formula	space group	functional	remark	result	observed
tetragonal Ba9Mn2O9	I4/mmm	r²SCAN	-	volume 21 Å³/atom	-
orthorhombic SiPN3	Pna2_1	r2SCAN+rVV10	-	calculated least direct gap 4.95 eV	-
monoclinic LiLu4RhSi4	P2_1/m	r²SCAN	-	density 8.21 g/cm³; energy above competing phases 33 meV/atom; cohesive energy 5.14 eV/atom; states at Fermi level 0.39 per eV per atom	-
rhombohedral NaMgFe2O4	R-3m	r²SCAN	-	density 4.60 g/cm³; energy above competing phases 60 meV/atom; cohesive energy 4.88 eV/atom; states at Fermi level 0.18 per eV per atom	-
monoclinic magnesium phosphide	C2/m	r²SCAN	-	formation energy -0.7 eV/atom	Mg3P2 (Ia-3): formation enthalpy -464.42 kJ/mol (298 K)
orthorhombic LiCaP	Pnma	r²SCAN	-	volume 19 Å³/atom	-
NaMnPO4·3H2O	P3	r²SCAN	-	largest atomic moment 4.25 μB; magnetisation 0.00 T; lead of parallel spins over the best other order -1 meV per magnetic atom	-
Y2Pt2Bi	P4/mbm	PBE	-	calculated band gap 0.0 eV	-
MoMn2Co3As3	Imm2	r²SCAN	-	density 7.75 g/cm³; energy above competing phases 46 meV/atom; cohesive energy 4.12 eV/atom; states at Fermi level 0.35 per eV per atom	-
orthorhombic HgTaS3	Cmcm	rev-vdW-DF2	-	volume 20 Å³/atom	-
hexagonal LiYSn	P6_3mc	r²SCAN	-	density 5.11 g/cm³; energy above competing phases 8 meV/atom; cohesive energy 3.75 eV/atom; states at Fermi level 0.18 per eV per atom	-
orthorhombic CsSrCd4	Imm2	r²SCAN	-	density 5.69 g/cm³; cohesive energy 1.26 eV/atom; states at Fermi level 0.85 per eV per atom	-
tetragonal Eu4P2O	I4/mmm	r2SCAN+U, with Eu²⁺ and U = 5 eV	-	band gap with the 4f electrons by r2SCAN+U 0.00 eV	-
tetragonal potassium tetrachloromanganate(II)	I-42m	r2SCAN+U	-	density 1.59 g/cm³; energy above competing phases 93 meV/atom	-
Zr6Fe14Co8Zn	Fm-3m	r²SCAN	-	volume 14 Å³/atom	-
rhombohedral Li3Ru4Ge3	R-3m	a learned potential, on a structure that the potential relaxed and DFT didn't	-	volume by a learned potential, on a structure that it relaxed and DFT didn't 12.96 Å³ per atom; formation energy by a learned potential, on a structure that it relaxed and DFT didn't -0.221 eV per atom; energy above rivals by a learned potential, on a structure that it relaxed and DFT didn't 60 meV per atom	-
orthorhombic TlTiWO5F	Ima2	r²SCAN	-	density 6.42 g/cm³; cohesive energy 5.72 eV/atom	-
CaBiO2Br	I4mm	HSE06	-	calculated least direct gap 3.45 eV	-
monoclinic UIrSn2	C2/m	PBE	-	formation energy -0.2 eV/atom	-
Hf3Se2S4	C2/m	HSE06	-	calculated least direct gap 2.21 eV	-
SrAlSbTe4	Ama2	the learned potential PET-MAD, at its own relaxed structure and not DFT's	-	volume in a learned potential, at its own relaxed structure 36.44 Å³ per atom; formation energy in a learned potential, at its own relaxed structures -0.800 eV per atom; energy above rivals in a learned potential, at its own relaxed structures 70 meV per atom	-
triclinic Na3ZnMnO5	P1	PBEsol	-	magnetic moment 0.0 μB/atom	-
monoclinic Na3Fe2SbO6	C2/m	PBEsol+DMFT at 600 K, paramagnetic	-	largest instantaneous local moment along one axis by DMFT 3.89 μB; paramagnet's largest lasting local moment along one axis by DMFT 3.9 μB; gap of the paramagnet by DMFT 1.7 eV	-
Mn3Zn2	P4/mmm	r²SCAN	the magnetic order is undecided	largest atomic moment 3.86 μB; magnetisation 0.63 T; size of the spin polarisation at Fermi level 34 %	-